Simulation summary

1. Bi₂GeMnS₆ (space group No. 146), neutral Mn(Bi) (site 2 of 2), 30-atom cell: AM05 (remark: not the ground state; doubtful: the moment doesn't fit the electron count, so bands are partly filled on this k-mesh) computed E_gap (HOMO-LUMO) 0.000 eV
2. Al₂Ta₃W₃ (space group No. 25): HSE E_f -0.13 eV/atom
3. O₃RbV (space group No. 57), (010) surface, 22.6 Å film: BLYP ionisation energy 5.75 eV
4. Rh3PtGa2 (space group P2/m), neutral O interstitial, 24-atom cell: PBEsol+DMFT maximum PM-phase persistent d-shell moment 0.114 μ_B, largest instantaneous d-shell moment m_inst 1.256 μ_B
5. FeNZr₃ (space group No. 63), Ga(Fe), 1 in 6: HSE (remark: doubtful: it includes the strain energy of another functional's geometry) substitutional energy -2.10 eV
6. Pt₅Rh₇ (space group No. 12), Au(Rh) (next to 5 Pt and 7 Rh), 1 in 21: WC density of states within about 0.4 eV of the Fermi energy 1.553 states/eV per atom
7. Mn₂NbZr (space group No. 225), (110) surface, 6.5 Å film: PBEsol+DMFT maximum PM-phase persistent d-shell moment 1.895 μ_B, largest instantaneous d-shell moment m_inst 2.677 μ_B, quasiparticle mass renormalisation 2.836
8. Zr3CoNi2Al3 (space group P-62m): HSE (remark: doubtful: it includes the strain energy of another functional's geometry) E_f -0.58 eV/atom
9. MgZn3SSe3 (space group P3m1), (11-20) surface, 9.9 Å film: HSEsol ionisation energy 6.58 eV
10. Ag₃Al₂InSe₆ (space group No. 82): PET-MAD-S 1.6+D3(BJ) (machine-learned potential) E_f -0.65 eV/atom
11. AuGeRhS₄ (space group No. 74): evGW0@r²SCAN computed bandgap energy 1.33 eV
12. SiTaZr (space group No. 129): r²SCAN density of states within about 0.4 eV of the Fermi energy 0.408 states/eV per atom
13. CuOS₂Sr₂ (space group No. 71): GGA-PBEsol density of states within about 0.4 eV of the Fermi energy 0.207 states/eV per atom
14. CdCu₂O₄Si (space group No. 31): PBEsol+D3(BJ) (remark: doubtful: it includes the strain energy of another functional's geometry) E_f -1.39 eV/atom
15. ordered W₀.₅Mo₀.₅Ni (space group No. 123), Ta(W), 1 in 8: r²SCAN+rVV10+SOC density of states within about 0.4 eV of the Fermi energy 0.881 states/eV per atom
16. Pt₂Ta₅Ti (space group No. 115), neutral V(Ti), 32-atom cell: GGA-PBEsol density of states within about 0.4 eV of the Fermi energy 0.774 states/eV per atom
17. O₆Sr₃Ti₂ (space group No. 139), N(O) (next to 1 Ti), 16.7% N: HSE12s+SOC density of states within about 0.4 eV of the Fermi energy 0.156 states/eV per atom
18. Pd3Se (space group Cmcm), (110) surface, 9.1 Å film: HSE vacuum work function 5.19 eV
19. BaGa₃ (space group No. 194), (101̄1) surface, 10.9 Å film: r²SCAN+D3(BJ) vacuum work function 3.52 eV
20. Ti4N (space group Cmmm), neutral N interstitial, 30-atom cell: r²SCAN+rVV10 density of states within about 0.4 eV of the Fermi energy 0.719 states/eV per atom
21. Co₂Ni₃ (space group No. 139), (110) surface, 5.2 Å film: WC (remark: doubtful: it includes the strain energy of another functional's geometry) surface energy σ 3.19 J m⁻²
22. Mo₃S₂Te₆W (space group No. 6), Nb(Mo) (site 3 of 3), 1 in 6: r²SCAN+SOC (remark: doubtful: it includes the strain energy of another functional's geometry) substitutional energy -0.99 eV
23. Ga₂In₃P₂Sb₃ (space group No. 160), (112̄0) surface, 4.3 Å film: GGA-PBEsol ionisation energy 5.08 eV
24. In₇Sn₂ (space group No. 162), neutral V(In) (next to 6 In and 6 Sn), 27-atom cell: GGA-PBEsol average displacement of first-nearest-neighbor atoms away from the defect site -0.051 angstrom, greatest distance moved by any host atom 0.055 angstrom
25. Al₃In₂N₈Sc₃ (space group No. 160), Zr(Sc) (site 3 of 3), 16.7% Zr: GGA-PBEsol (remark: doubtful) total magnetization of the cell 0.238 μ_B, maximum atom-resolved spin moment 0.067 μ_B
26. MoRuVW (space group No. 216), neutral Mo(W), 32-atom cell, from the pure elements: HSE (remark: doubtful: it includes the strain energy of another functional's geometry) formation energy E_f 0.03 eV
27. S₂Sb₅Se₅ (space group No. 12), (100) surface, 6.6 Å film: LDA vacuum work function 5.19 eV
28. AgAl₂Au₂Ca (space group No. 164), (112̄0) surface, 8.9 Å film: SevenNet-0 (machine-learned potential) surface energy σ 0.84 J m⁻²
29. AgBaZn₂ (space group No. 166), (112̄0) surface, 4.5 Å film: MS-PBEl (remark: doubtful: it includes the strain energy of another functional's geometry) surface energy σ 0.62 J m⁻²
30. Co6PdNi (space group P3m1), (11-20) surface, 5.0 Å film: HSEsol (remark: doubtful: the run may have ended in a false, metastable or unconverged electronic or spin state) density of states within about 0.2 eV of the Fermi energy 0.188 states/eV per atom, near-EF spin polarization 18.92 %, maximum atom-resolved spin moment 2.241 μ_B
31. cubic CaO₃Si perovskite, Sn(Si), 1 in 8: r²SCAN (remark: doubtful) substitutional energy 4.63 eV
32. CoNi₃Sc₄ (space group No. 123), (110) surface, 11.0 Å film: WC maximum atom-resolved spin moment 0.003 μ_B